With DFT-HSE06, we obtain for tetragonal ZnCa4O5 in I4 an atomic volume of 13.1 Å³/atom. With DFT-HSE06, we obtain for orthorhombic CuPdLu2 in Pmc21 an atomic volume of 21.0 Å³/atom. Calculations on PbTaNbV2O11 in R3m with DFT-r2SCAN yield an atomic volume of 15.2 Å³/atom. Calculations on Ca3Y3As2PS3 in Cm with DFT-r2SCAN yield an atomic volume of 24.0 Å³/atom. With WC, we obtain for MgCd2Hg2Se5 in I-4m2 an atomic volume of 28.8 Å³/atom. With DFT-r2SCAN, we obtain for monoclinic Mo4W5 in C2/m an atomic volume of 15.8 Å³/atom. Calculations on rhombohedral Ga3In3PAs5 in R3 with DFT-HSE06 yield an atomic volume of 25.1 Å³/atom. Calculations on monoclinic ScSbSe3 in P21/m with rVV10 yield an atomic volume of 27.1 Å³/atom. With DFT-PBEsol, we obtain for monoclinic Pt4Co3W2 in C2/m an atomic volume of 13.5 Å³/atom. Calculations on monoclinic ZrHfH4S4 in C2/m with r2SCAN+D3(BJ) (remark: doubtful) yield an atomic volume of 19.2 Å³/atom. Calculations on monoclinic Bi3Te2Se2 in C2/m with PET-OMat-S (machine-learned potential) yield an atomic volume of 34.4 Å³/atom. Calculations on orthorhombic Al2Ni2Co2Zr2LuY in Pmm2 with DFT-r2SCAN yield an atomic volume of 16.9 Å³/atom. Calculations on Fr2Na3Br5 in C2/m with DFT-HSE06 yield an atomic volume of 36.9 Å³/atom. Calculations on cubic CoMnNbHf in F-43m with SevenNet-0 (machine-learned potential) yield an atomic volume of 14.9 Å³/atom. Calculations on Y6Cu4AgAu in I4/mmm with DFT-HSE06 yield an atomic volume of 22.1 Å³/atom. Calculations on triclinic MoNb3Ta in P-1 with DFT-r2SCAN yield an atomic volume of 17.5 Å³/atom. Calculations on Cu4MnTe3Se in Cm with PET-OMat-S (machine-learned potential) yield an atomic volume of 22.7 Å³/atom. With DFT-PBEsol, we obtain for rhombohedral KBr3 in R-3m an atomic volume of 46.2 Å³/atom. Calculations on orthorhombic Co3Ir3MoTa in Amm2 with MACE-MPA-0 (machine-learned potential) yield an atomic volume of 13.5 Å³/atom. With SOGGA, we obtain for Zr4SeS3 in I4mm an atomic volume of 17.7 Å³/atom. With DFT-r2SCAN, we obtain for rhombohedral Bi3Mn2 in R-3c an atomic volume of 26.6 Å³/atom. Calculations on tetragonal WSi2C3 in I-4m2 with PET-OMat-S (machine-learned potential) yield an atomic volume of 11.4 Å³/atom. With SevenNet-0 (machine-learned potential), we obtain for tetragonal CrZrB in P4/nmm an atomic volume of 13.0 Å³/atom. Calculations on rhombohedral Cd4MgS3Se2 in R3m with DFT-PBEsol yield an atomic volume of 25.6 Å³/atom.